Computed values

When Co3FeZr2 (space group #166) is calculated with r2SCAN with spin–orbit coupling, the orbital contribution to the Zr magnetic moment with spins oriented along the c axis is -0.024 μ_B, the orbital contribution to the Fe magnetic moment with spins oriented along the c axis is 0.056 μ_B and the zirconium orbital moment m_orb for S ∥ a is -0.024 μ_B.
We ran r2SCAN with spin–orbit coupling on Ga2Pd4CrSc (space group #123) and found that its orbital contribution to the Cr magnetic moment with spins oriented along the c axis is -0.001 μ_B and its chromium orbital moment m_orb for S ∥ a is -0.004 μ_B.
When VNbC2 (space group #166) is calculated with r2SCAN with spin–orbit coupling, the orbital magnetic moment of vanadium with spins along [−0.36 −0.72 1] is -0.005 μ_B.
When Pt3Pd3Fe2 (space group #47) is calculated with r2SCAN with spin–orbit coupling, the orbital contribution to the Fe magnetic moment with spins oriented along the c axis is 0.072 μ_B and the orbital magnetic moment of iron with spins along the b axis is 0.086 μ_B.